crystal, space group, system, observed, theory, remark, result
ordered W0.5Mo0.5O3, #123, -, -, PET-MAD-S 1.6 (machine-learned potential), -, shear modulus (Hill average) 116.2 GPa; Young's modulus (Hill average) 296.3 GPa; elastic constant C11 567.4 GPa; elastic constant C12 45.90 GPa; elastic constant C13 45.61 GPa; elastic constant C33 564.1 GPa
Na3Cl2Br, #187, +1.5% equibiaxial strain in (0001), -, r²SCAN, -, "energy relative to the unstrained cell 0.893 meV/atom; mean in-plane stress, positive in tension 0.838 GPa"
WS3, #129, -, -, r²SCAN, doubtful: it relaxed to a cell whose proportions differ from the given one's by over 8%; without LO-TO splitting, highest zone-center phonon frequency 541 cm⁻¹
cubic ZrO2, Fm-3m, -, "ZrO2 (phase not stated): longitudinal speed of sound = 7020 m/s (ceramic, sample density 5.70 g/cm3), transverse speed of sound = 3660 m/s, or 3.66 km/s (ceramic, sample density 5.70 g/cm3)", PET-OMat-S (machine-learned potential), -, longitudinal speed of sound in a polycrystal 7.835 km/s; transverse speed of sound in a polycrystal 4.136 km/s; elastic Debye temperature 615.9 K